DFT results

cubic KMgF<sub>3</sub>(100) covered by tetragonal FePt(001) was studied in r²SCAN+rVV10, where its d<sub>min</sub> (film–substrate) equals 2.35 Å and its dipole potential step across the interface equals 1.91 eV.
Within r²SCAN+rVV10, trigonal Ho<sub>2</sub>O<sub>2</sub>Se(0001) covered by tetragonal In(101) is found to have a d<sub>min</sub> (film–substrate) of 2.60 Å and a dipole potential step across the interface of 0.75 eV.